Computed values

## BaZnSe<sub>2</sub> (P3m1)
AM05 results
cell volume per atom: 33.4 Å³/atom

## ordered Cd<sub>0.5</sub>Zn<sub>0.5</sub>S (P3m1), biaxially strained by +2% in the (0001) plane
Stillinger-Weber (force field) results
cell volume per atom: 22.7 Å³/atom

## Nb2GaC MAX phase (P63/mmc)
PET-OMAD-S (machine-learned potential) results
cell volume per atom: 14.2 Å³/atom

## CaCdS<sub>2</sub>O<sub>8</sub> (Amm2)
PBEsol+D3(BJ) results
cell volume per atom: 12.1 Å³/atom

## Co<sub>6</sub>BGe<sub>4</sub> (P6<sub>3</sub>/mmc)
PBE results
cell volume per atom: 12.6 Å³/atom

## Rh<sub>5</sub>CoAl<sub>6</sub> (Cmmm)
PET-OMat-S (machine-learned potential) results
cell volume per atom: 13.2 Å³/atom

## B<sub>6</sub>P<sub>5</sub>As (Cm)
r2SCAN results
cell volume per atom: 12.0 Å³/atom

## 4H-SnS2 (P63mc)
LDA results
cell volume per atom: 21.6 Å³/atom